Calculated properties

Compound & System & Theory & Remark & Result \\
\hline
HCOOH on Ru(10-11) & - & RPBE//rev-vdW-DF2 & the same calculation in rev-vdW-DF2 missed its lab check & adsorption energy (negative if bound) 0.00 eV; formation energy (against H2O(g), CH4(g) and H2(g)) 2.13 eV \\
MoF6 adsorbed on Mo(111) & - & rev-vdW-DF2 & this method missed its lab check & adsorption energy (negative if bound) -3.25 eV; formation energy (against Mo(s), HF(g) and H2(g)) -4.69 eV \\
SF4 adsorbed on hydroxylated monoclinic HfO2(-111), with 2.3 terminal OH and 2.3 bridging OH per nm² & coverage 0.76 per nm², intact & r²SCAN+rVV10 in VASP & not checked against measurements; partly dissociated, with a bond stretched by over 18%; at best metastable, as a reacted form is lower in r2SCAN+rVV10 & adsorption energy (negative if bound) -1.31 eV \\
SiF$_4$ adsorbate on clean α-quartz SiO$_2$(0001), siloxane-terminated & 0.70 intact molecules per nm² & HSE06-D3//r²SCAN+rVV10 & not checked against measurements & adsorption energy (negative if bound) -0.27 eV \\
NH on hydroxylated α-Al$_2$O$_3$(0001) with 15.3 bridging OH per nm² & 0.73 intact molecules per nm² & rev-vdW-DF2//r²SCAN+rVV10 & not checked against measurements; at best metastable, as a reacted form is lower in r2SCAN+rVV10 & adsorption energy (negative if bound) -0.86 eV \\
1,2,4-triazole adsorbed on TiN(111), with a full layer of O in the places of the next N & coverage 1.08 per nm², intact & r²SCAN+rVV10 & not checked against measurements; an idealized termination; a bond of the surface opens & adsorption energy (negative if bound) -0.79 eV \\
Al(NMe2)3 adsorbed on bare Si(100), with buckled dimers (p(2×2)) & coverage 0.85 per nm², intact & rev-vdW-DF2//r²SCAN+rVV10 & the same calculation in r2SCAN+rVV10 missed its lab check; counts from the monomer, though the vapour can be largely dimers & adsorption energy (negative if bound) -3.58 eV \\
TaF$_5$ on clean anatase TiO$_2$(101) & 0.86 intact molecules per nm² & ωB97M-V//r²SCAN+rVV10 & not checked against measurements; counts from the monomer, though the vapour can be largely dimers & adsorption energy (negative if bound) -2.30 eV \\
AlH$_3$(N(CH$_3$)$_3$) adsorbate on Rh(111) & - & RPBE//rev-vdW-DF2 & the same calculation in rev-vdW-DF2 missed its lab check & adsorption energy (negative if bound) -2.84 eV; formation energy (against Al(s), CH4(g), NH3(g) and H2(g)) 0.53 eV \\
Zn(C$_2$H$_5$)Cl on Ir(111) & - & rev-vdW-DF2 & this method missed its lab check; a bond is so stretched that an adsorbate may be little more than its pieces; some starts fell apart, so it may be short-lived & adsorption energy (negative if bound) -1.60 eV; formation energy (against Zn(s), CH4(g), HCl(g) and H2(g)) -0.35 eV \\
OH adsorption complex on an isolated two-dimensional MoS$_2$ single layer & 0.72 intact molecules per nm² & ωB97M-V//r²SCAN+rVV10 & not checked against measurements & adsorption energy (negative if bound) -0.21 eV \\
MeSH adsorbed on β-Si3N4(0001) with 6.0 NH2 and 6.0 NH per nm² & coverage 0.67 per nm², intact & HSE06-D3//r²SCAN+rVV10 & not checked against measurements & adsorption energy (negative if bound) -0.39 eV \\
PH$_3$ on bare C-type (bixbyite) Y$_2$O$_3$(111) & 0.52 intact molecules per nm² & HSE06-D3//r²SCAN+rVV10 & not checked against measurements & adsorption energy (negative if bound) -0.74 eV \\
N$_2$H$_4$ adsorbed on a bare TiSi$_2$ (C54) (001) slab & 0.64 intact molecules per nm² & RPBE & not checked against measurements; the thin slab distorts; the surface is metastable, as it has a lower form & adsorption energy (negative if bound) -0.84 eV \\